Simulation summary

HSE06 ΔSCF on r2SCAN geometries gives Au on Sn's site in rutile SnO2 [P42/mnm] (charge +1, atom: O with 1 Au at 2.02 Å and 2 Sn at 2.09 to 2.11 Å, 2.0 Å from the defect) (remark: such values missed their lab check) an O 1s core-level shift relative to the perfect crystal of 0.73 eV.

DD-PBE0 on HSE06 geometries predicts that the N<sub>O</sub>–N<sub>O</sub> pair in sapphire (Al<sub>2</sub>O<sub>3</sub>) (charge -1, spin 1/2, about C1 symmetry, nucleus: Al with 2 N at 1.84 to 1.99 Å and 4 O at 1.87 to 2.09 Å, 1.99 Å from the atom with the most spin) has a N↑ − N↓ in the atom's Voronoi cell of 0.000 electrons.

r2SCAN+rVV10 gives defective SrTiO<sub>3</sub> in the perovskite structure with 1 O vacancy and 2 Ti-site Sc per 8 f.u. (most stable of the configurations tested, unstressed, P1 space group) (remark: not checked against measurements) an average Sr–ligand bond length of 2.731 Å, a shortest bond distance involving strontium of 2.531 Å, a Sr effective coordination number of 10.3, a max. Sr displacement from ideal site of 0.17 Å, an average Sc–ligand bond length of 2.076 Å and a shortest bond distance involving scandium of 2.027 Å.

LAK with a full core hole on r2SCAN geometries gives an O atom (neighbours Zn at 1.99 Å (which has 4 O), In at 2.05 Å (4 O), In at 2.12 Å (5 O), Zn at 2.12 Å (4 O); 3.0 Å from the defect) at an O vacancy (charge 0; the missing O was bonded to 1 In, 1 Ga and 1 Zn; nearest metals Ga at 1.6 Å, Zn at 1.6 Å, In at 2.0 Å, In at 3.5 Å and Ga at 3.6 Å) in amorphous 2:1:2 indium-gallium-zinc oxide (convolved with a 1 eV broadening function, energies calibrated on the observed peak of ZnO) (remark: such values missed their lab check; a learned potential made the glass) an E<sub>onset</sub> (O K-edge, σ = 0.25 Mb) of 531.05 eV, a center of gravity of the O K-edge absorption from 528 to 548 eV of 538.86 eV, a photon energy of the 1st of 2 absorption maxima at the oxygen K edge of 533.5 eV and a hν at the 2nd of 2 O K-edge absorption maxima of 540.2 eV.

r2SCAN-D4//ωB97X-D3(BJ) predicts that the gas-phase protolysis SiCl4 + HI → SiCl3I + HCl has a reaction enthalpy ΔH<sub>r</sub> (298 K) of 21.4 kJ mol⁻¹.

DD-RSH-CAM gives interstitial Li in HfO2 [Pca21] (remark: the carriers may be the host's own; a lower state may be missing; a further charge may be stable; this method missed its lab check) an only stable charge state of 1 e.

r²SCAN predicts that O_i in a-In-Ga-O (In:Ga = 2:1) (charge 0, as a peroxide ion, with O bonded to Ga at 1.86 Å, In at 2.17 Å, and O bonded to In at 2.22 Å, In at 2.52 Å) (remark: a learned potential made the glass) has a length of the O-O bond of 1.482 Å, a highest harmonic vibrational frequency of the defect atoms (host fixed) of 869 1/cm and a ⟨q<sub>Bader</sub>⟩ of those O atoms of -0.72 e.

r²SCAN predicts that an O atom (bonded to 2 In, 1 Ga and 1 Zn; 3.65 Å from the defect) at interstitial H (charge -1; as a hydroxyl; nearest metals Zn at 2.4 Å, Ga at 2.7 Å, In at 2.8 Å, In at 2.9 Å and Zn at 3.3 Å) in amorphous InGaZnO4 (remark: not checked against measurements; a learned potential made the glass; metals trap two of the electrons, and in HSE06 such forms are almost never as stable as charge +1; includes a lasting rearrangement of the glass; without the cell's charged background, about 0.2 eV higher per unit of positive charge; with the core hole its sign may differ) has an initial-state contribution to the O 1s binding energy shift from the average over O atoms in the defect-free film of 0.45 eV and an O 1s binding energy shift in the initial-state approximation, relative to the same atom without the defect of 0.10 eV.

RPBE predicts that the symmetric Σ59 [1-10] (553) tilt grain boundary of fcc-Ag (remark: not checked against measurements) has a work of separation, W<sub>sep</sub> of 0.86 J/m².

transition-state theory on r2SCAN on r2SCAN+rVV10 geometries predicts that one Ne atom in non-crystalline SiO<sub>2</sub> (remark: not checked against measurements; a learned potential made the glass; uncertain by an order of magnitude or more) has a lg P at 25 °C (permeability P in mol/(m·s·Pa), dilute permeant, median over 5 cells) of -20.2, a lg P at 200 °C (permeability P in mol/(m·s·Pa), dilute permeant, median over 5 cells) of -17.8, a lg P at 400 °C (permeability P in mol/(m·s·Pa), dilute permeant, median over 5 cells) of -16.6 and a lg P at 900 °C (permeability P in mol/(m·s·Pa), dilute permeant, median over 5 cells) of -15.3.

PBE0-D3(BJ) gives the gas-phase reaction CH3CN → CH2CN + H a heat of reaction, ΔH, at 298 K of 384.4 kJ mol⁻¹ and an entropy of reaction at 298 K and 1 bar of 120 J/(mol K).

r²SCAN gives the bcc Mo(110) / CrB-type ZrAl(001) junction (lower crystal first, 14:5 ratio of surface cells, max. strain 2.1%, 7° between close-packed directions of adjacent crystals) (remark: an idealized interface; a lower structure may exist) a Mo–ZrAl interlayer spacing (Mo bottom, ZrAl top) of 2.32 Å, a smallest Mo–Al spacing between the lower Mo and the upper ZrAl of 2.64 Å and a smallest Mo–Zr spacing between the lower Mo and the upper ZrAl of 2.68 Å.